[r2SCAN] B₄DyMg (Cmmm), (201) surface: work function = 3.6 eV